| Formula | Symmetry | System | Functional | Remark | Result |
|---|---|---|---|---|---|
| monoclinic Mn1 Ti4 Zr1(010) slab | C2/m | t$_{film}$ = 8.9 Å | DFT (r2SCAN) | - | density of states within about 0.2 eV of the Fermi energy 1.243 states/eV per atom |
| orthorhombic Ag2 Ga1 In1 Sr1(010) slab | Imm2 | t$_{film}$ = 4.5 Å | hybrid DFT (HSE06) | - | density of states within about 0.2 eV of the Fermi energy 0.460 states/eV per atom |
| In2Se | P-3m1 | (11-20) surface, 8.1 Å film | DFT-PBEsol | - | density of states within about 0.2 eV of the Fermi energy 0.072 states/eV per atom |
| tetragonal In1 Ti8(001) slab | I4/mmm | t$_{film}$ = 7.8 Å | r2SCAN+rVV10 | - | density of states within about 0.2 eV of the Fermi energy 1.267 states/eV per atom |
| hexagonal Ni1 Pt1 Y1 | P$\bar{6}$2m | - | DFT (r2SCAN) | - | density of states within about 0.2 eV of the Fermi energy 0.531 states/eV per atom |
| monoclinic Ge2 P1 Sc6 Te3(010) slab | C2/m | t$_{film}$ = 5.9 Å | DFT (LDA) | - | density of states within about 0.2 eV of the Fermi energy 0.949 states/eV per atom |
| orthorhombic Ag3 Pd5(110) slab | Fmmm | t$_{film}$ = 11.4 Å | optB88-vdW | - | density of states within about 0.2 eV of the Fermi energy 0.835 states/eV per atom |
| orthorhombic C3 Ti3 V1(001) slab | Cmcm | t$_{film}$ = 10.8 Å | DFT (r2SCAN) | - | density of states within about 0.2 eV of the Fermi energy 0.481 states/eV per atom |
| trigonal Pd1 Rh1 | P3m1 | - | r2SCAN+SOC | - | density of states within about 0.2 eV of the Fermi energy 1.646 states/eV per atom; average band velocity magnitude at E$_F$ 2.758 10⁵ m/s |
| PtBi2 | Pnnm | (110) surface, 8.6 Å film | DFT (LDA) | doubtful | density of states within about 0.2 eV of the Fermi energy 0.511 states/eV per atom |
| cubic Co1 Ir1 Zn1 Zr1 | F$\bar{4}$3m | - | MS-PBEl | - | density of states within about 0.2 eV of the Fermi energy 0.217 states/eV per atom; average band velocity magnitude at E$_F$ 3.048 10⁵ m/s |
| hexagonal Al1 C2 Nb4 Si1 | P$\bar{6}$m2 | - | DFT (r2SCAN) | - | density of states within about 0.2 eV of the Fermi energy 0.324 states/eV per atom |